DFT results

Compound  Symmetry  Functional  Result
LuIrSn  P-62m  r2SCAN+rVV10  mass per unit volume 13.47 g/cc; decomposition energy ΔEd (compound minus competing phases) -89 meV per atom; crystal binding energy relative to isolated atoms 6.12 eV atom⁻¹; N(EF) 0.58 per eV per atom
Tc₂H  P3̄1m, No. 162  LDA  mass per unit volume 11.11 g/cc; N(EF) 0.50 per eV per atom